First-principles data

compound & system & method & remark & result \\
\hline
clean W(110) & reaction C4H9S* → C4H9* + S* at a full inhibitor layer of butanethiol (bound by BuSH → C4H9S* + ½ H2; 6.1 per nm²), 1.48 nm² periodic slab model & transition-state theory on rev-vdW-DF2//r2SCAN+rVV10 & r2SCAN+rVV10 missed its lab check on layers' densities and losses; with estimated vibrations & forward Arrhenius activation energy at 250 °C 0.43 eV; lg(k$_{forward}$/s⁻¹) at 250 °C 8.9; log10 of forward reaction events per site per second at 250 °C, disregarding the reverse reaction 8.9 \\
amorphous HfO2 with 6.7 OH per nm² & reaction C4H11O3Si* + H* → Si(nBu)(OH)3 at a full inhibitor layer of butyltrihydroxysilane (bound by Si(nBu)(OH)3 + OH* → SiC4H11O3* + H2O; 4.2 per nm²), 1.19 nm² cell & transition-state theory on rev-vdW-DF2//r2SCAN+rVV10 & r2SCAN+rVV10 missed its lab check on layers' densities and losses; one patch of a glass that a learned potential made; the reference surface relaxed to a lower form & forward Arrhenius activation energy at 250 °C 0.66 eV; lg(k$_{forward}$/s⁻¹) at 250 °C 6.9; log10 of the reverse rate constant in s⁻¹ at 250 °C 8.9; Arrhenius activation energy for desorption of the gaseous product at 250 °C 1.84 eV; lg(k$_{des}$/s⁻¹) for gaseous product desorption, T = 250 °C 3.7 \\